Calculated properties

amorphous InGaZnO4 (cooled at 270 K/ps), In atom (with a share of the trapped electrons; neighbours O at 2.15, 2.22 and 2.33 Å; nearest metal Zn at 3.01 Å; 2.03 Å from the defect) at an O vacancy holding one H (charge -1; as H on metal; the missing O was bonded to 2 In and 1 Ga; nearest metals Zn at 1.7 Å, In at 2.0 Å, In at 2.5 Å, Zn at 3.0 Å and Ga at 3.5 Å)
functional: LAK ΔSCF on r2SCAN geometries
remark: not checked against measurements; a learned potential made the glass; it may ionize in a larger cell; metals trap two of the electrons, and in HSE06 such forms are almost never as stable as charge +1; without the cell's charged background, about 0.2 eV higher per unit of positive charge
core-level In 3d binding-energy shift (relative to its element's mean in the defect-free film): -1.00 eV